Q: What does PBE0-D3(BJ)/SMD//B3LYP-D4 with 12 explicit outer waters give for the aqueous equilibrium [NbO(OH)4(H2O)]⁻ + C3H4O4 ⇌ [NbO(C3H2O4)(OH)2(H2O)]⁻ + 2 H2O (ligand, in any protonation state: malonate) (remark: not checked against measurements, and ωB97M-V/SMD's mean absolute error on binding constants is 1.8 log units)?
A: The log10 of the equilibrium constant at 25 °C is 10.2.

Task: estimate the rev-vdW-DF2 result for surface-bound Al(N(CH3)2)3 on IrAl (110), Al/Ir-terminated (remark: this method missed its lab check on binding energies).
Answer: harmonic free energy of adsorption at 10 Pa (200 °C) -1.45 eV, harmonic free energy of adsorption at 10 Pa (300 °C) -1.14 eV and harmonic free energy of adsorption at 10 Pa (400 °C) -0.83 eV